[HSE06+SOC] K2Mg5Sn3 [I4/mmm], valence-band holes: S (300 K, doping 1e+18 cm⁻³) = 18 μV/K, S (300 K, doping 1e+19 cm⁻³) = 20 μV/K, S (300 K, doping 1e+20 cm⁻³) = 38 μV/K, S (300 K, doping 1e+21 cm⁻³) = 17 μV/K
[HSE06] Sm2(CN2)3 [C2/m], valence-band holes: S (300 K, doping 1e+18 cm⁻³) = 634 μV/K, S (300 K, doping 1e+19 cm⁻³) = 436 μV/K, S (300 K, doping 1e+20 cm⁻³) = 241 μV/K, S (300 K, doping 1e+21 cm⁻³) = 80 μV/K
[HSE06+SOC] BiSbS3 [Pnma], holes: S (300 K, doping 1e+18 cm⁻³) = 648 μV/K, S (300 K, doping 1e+19 cm⁻³) = 450 μV/K, S (300 K, doping 1e+20 cm⁻³) = 253 μV/K, S (300 K, doping 1e+21 cm⁻³) = 81 μV/K
[r2SCAN+SOC] Zn4P6N12Te [I-43m], valence-band holes (remark: The holes are so heavy that they may hop rather than move in bands, which the calculation assumes): S (300 K, doping 1e+18 cm⁻³) = 764 μV/K, S (300 K, doping 1e+19 cm⁻³) = 566 μV/K, S (300 K, doping 1e+20 cm⁻³) = 367 μV/K, S (300 K, doping 1e+21 cm⁻³) = 171 μV/K
[r2SCAN+SOC] K2LiAlP2 [Ibam], valence-band holes: S (300 K, doping 1e+18 cm⁻³) = 617 μV/K, S (300 K, doping 1e+19 cm⁻³) = 419 μV/K, S (300 K, doping 1e+20 cm⁻³) = 221 μV/K, S (300 K, doping 1e+21 cm⁻³) = 50 μV/K
[r2SCAN+SOC] Na2HPO4·H2O [P-1], valence-band holes (remark: The holes are so heavy that they may hop rather than move in bands, which the calculation assumes): S (300 K, doping 1e+18 cm⁻³) = 807 μV/K, S (300 K, doping 1e+19 cm⁻³) = 609 μV/K, S (300 K, doping 1e+20 cm⁻³) = 410 μV/K, S (300 K, doping 1e+21 cm⁻³) = 209 μV/K
[HSE06+SOC] kesterite Cu2ZnGeTe4, n-type carriers: S (300 K, doping 1e+18 cm⁻³) = -374 μV/K, S (300 K, doping 1e+19 cm⁻³) = -189 μV/K, S (300 K, doping 1e+20 cm⁻³) = -65 μV/K, S (300 K, doping 1e+21 cm⁻³) = -32 μV/K
[r2SCAN+SOC] strontium metaniobate (SrNb2O6) [Pbam], n-type carriers: S (300 K, doping 1e+18 cm⁻³) = -503 μV/K, S (300 K, doping 1e+19 cm⁻³) = -307 μV/K, S (300 K, doping 1e+20 cm⁻³) = -133 μV/K, S (300 K, doping 1e+21 cm⁻³) = -36 μV/K
[r2SCAN+SOC] Sr5Ga6O14 [P21/c], valence-band holes (remark: The holes are so heavy that they may hop rather than move in bands, which the calculation assumes): S (300 K, doping 1e+18 cm⁻³) = 738 μV/K, S (300 K, doping 1e+19 cm⁻³) = 540 μV/K, S (300 K, doping 1e+20 cm⁻³) = 341 μV/K, S (300 K, doping 1e+21 cm⁻³) = 138 μV/K
[HSE06+SOC] La2Ti3O9 [C2/m], valence-band holes: S (300 K, doping 1e+18 cm⁻³) = 714 μV/K, S (300 K, doping 1e+19 cm⁻³) = 516 μV/K, S (300 K, doping 1e+20 cm⁻³) = 318 μV/K, S (300 K, doping 1e+21 cm⁻³) = 127 μV/K
[HSE06+SOC] La3AgGeS7 [P63], valence-band holes: S (300 K, doping 1e+18 cm⁻³) = 553 μV/K, S (300 K, doping 1e+19 cm⁻³) = 358 μV/K, S (300 K, doping 1e+20 cm⁻³) = 189 μV/K, S (300 K, doping 1e+21 cm⁻³) = 62 μV/K
[HSE06+SOC] double perovskite NaLaMgTeO6, n-type carriers: S (300 K, doping 1e+18 cm⁻³) = -402 μV/K, S (300 K, doping 1e+19 cm⁻³) = -212 μV/K, S (300 K, doping 1e+20 cm⁻³) = -68 μV/K
[r2SCAN+SOC] Pt3In7 [Im-3m], valence-band holes (remark: The undoped crystal's own electrons and holes change the coefficient by 10 μV/K or more up to 10²¹ per cm³ at 300 K, up to 10²¹ at 600 K and up to 10²¹ at 900 K, and the second set's often at heavier doping and lower temperature too. Those values, of which some even have their sign reversed, hang on the overlap, and on giving electrons and holes the same relaxation time. HSE06 gives these bands no gap): S (300 K, doping 1e+18 cm⁻³) = 0 μV/K, S (300 K, doping 1e+19 cm⁻³) = 0 μV/K, S (300 K, doping 1e+20 cm⁻³) = 0 μV/K, S (300 K, doping 1e+21 cm⁻³) = -5 μV/K
[HSE06+SOC] CaMg2Ga2N4 [Cm], valence-band holes: S (300 K, doping 1e+18 cm⁻³) = 722 μV/K, S (300 K, doping 1e+19 cm⁻³) = 524 μV/K, S (300 K, doping 1e+20 cm⁻³) = 328 μV/K, S (300 K, doping 1e+21 cm⁻³) = 146 μV/K
[r2SCAN+SOC] SnN2S2 [C2/m], valence-band holes: S (300 K, doping 1e+18 cm⁻³) = 695 μV/K, S (300 K, doping 1e+19 cm⁻³) = 497 μV/K, S (300 K, doping 1e+20 cm⁻³) = 300 μV/K, S (300 K, doping 1e+21 cm⁻³) = 112 μV/K
[HSE06+SOC] γ-Y2Si2O7 [P21/c], holes: S (300 K, doping 1e+18 cm⁻³) = 649 μV/K, S (300 K, doping 1e+19 cm⁻³) = 452 μV/K, S (300 K, doping 1e+20 cm⁻³) = 264 μV/K, S (300 K, doping 1e+21 cm⁻³) = 121 μV/K
[r2SCAN+SOC] Ga2GeTe [I-42d], n-type carriers (remark: The undoped crystal's own electrons and holes change the coefficient by 10 μV/K or more up to 10¹⁸ per cm³ at 900 K, and the second set's often at heavier doping and lower temperature too. Those values hang on the gap, and on giving electrons and holes the same relaxation time. r2SCAN usually makes a gap too narrow. HSE06 gives these bands a gap of 1.00 eV): S (300 K, doping 1e+18 cm⁻³) = -160 μV/K, S (300 K, doping 1e+19 cm⁻³) = -152 μV/K, S (300 K, doping 1e+20 cm⁻³) = -86 μV/K
[r2SCAN+SOC] CuSn2As3 [Cc], valence-band holes (remark: The undoped crystal's own electrons and holes change the coefficient by 10 μV/K or more up to 10¹⁹ per cm³ at 300 K, up to 10²⁰ at 600 K and up to 10²⁰ at 900 K, and the second set's often at heavier doping and lower temperature too. Those values, of which some even have their sign reversed, hang on the overlap, and on giving electrons and holes the same relaxation time. r2SCAN can close a real gap): S (300 K, doping 1e+18 cm⁻³) = -41 μV/K, S (300 K, doping 1e+19 cm⁻³) = 28 μV/K, S (300 K, doping 1e+20 cm⁻³) = 77 μV/K, S (300 K, doping 1e+21 cm⁻³) = 33 μV/K
[r2SCAN+SOC] PtTi3S8 [R-3m], n-type carriers (remark: The undoped crystal's own electrons and holes change the coefficient by 10 μV/K or more up to 10¹⁸ per cm³ at 300 K, up to 10¹⁹ at 600 K and up to 10²⁰ at 900 K, and the second set's often at heavier doping and lower temperature too. Those values, of which some even have their sign reversed, hang on the gap, and on giving electrons and holes the same relaxation time. r2SCAN usually makes a gap too narrow. HSE06 gives these bands a gap of 0.74 eV): S (300 K, doping 1e+18 cm⁻³) = -466 μV/K, S (300 K, doping 1e+19 cm⁻³) = -291 μV/K, S (300 K, doping 1e+20 cm⁻³) = -142 μV/K, S (300 K, doping 1e+21 cm⁻³) = -91 μV/K
[HSE06+SOC] BaMgSi [P4/nmm], valence-band holes: S (300 K, doping 1e+18 cm⁻³) = 14 μV/K, S (300 K, doping 1e+19 cm⁻³) = 14 μV/K, S (300 K, doping 1e+20 cm⁻³) = 18 μV/K, S (300 K, doping 1e+21 cm⁻³) = 24 μV/K
[r2SCAN+SOC] Ti2TeSe6 [C2/m], n-type carriers (remark: The undoped crystal's own electrons and holes change the coefficient by 10 μV/K or more up to 10¹⁹ per cm³ at 300 K, up to 10²⁰ at 600 K and up to 10²¹ at 900 K, and the second set's often at heavier doping and lower temperature too. Those values, of which some even have their sign reversed, hang on the gap, and on giving electrons and holes the same relaxation time. r2SCAN usually makes a gap too narrow. HSE06 gives these bands a gap of 0.38 eV): S (300 K, doping 1e+18 cm⁻³) = -4 μV/K, S (300 K, doping 1e+19 cm⁻³) = -108 μV/K, S (300 K, doping 1e+20 cm⁻³) = -153 μV/K, S (300 K, doping 1e+21 cm⁻³) = -92 μV/K
[HSE06+SOC] iridium trifluoride (IrF3) [R-3c], valence-band holes: S (300 K, doping 1e+18 cm⁻³) = 669 μV/K, S (300 K, doping 1e+19 cm⁻³) = 471 μV/K, S (300 K, doping 1e+20 cm⁻³) = 281 μV/K, S (300 K, doping 1e+21 cm⁻³) = 138 μV/K
[r2SCAN+SOC] RbTlO2 [R-3m], valence-band holes (remark: The undoped crystal's own electrons and holes change the coefficient by 10 μV/K or more up to 10¹⁸ per cm³ at 900 K, and the second set's often at heavier doping and lower temperature too. Those values hang on the gap, and on giving electrons and holes the same relaxation time. r2SCAN usually makes a gap too narrow. HSE06 gives these bands a gap of 2.02 eV): S (300 K, doping 1e+18 cm⁻³) = 756 μV/K, S (300 K, doping 1e+19 cm⁻³) = 558 μV/K, S (300 K, doping 1e+20 cm⁻³) = 364 μV/K, S (300 K, doping 1e+21 cm⁻³) = 189 μV/K
[HSE06+SOC] K2Sn2S5 [C2/c], n-type carriers: S (300 K, doping 1e+18 cm⁻³) = -411 μV/K, S (300 K, doping 1e+19 cm⁻³) = -248 μV/K, S (300 K, doping 1e+20 cm⁻³) = -142 μV/K, S (300 K, doping 1e+21 cm⁻³) = -37 μV/K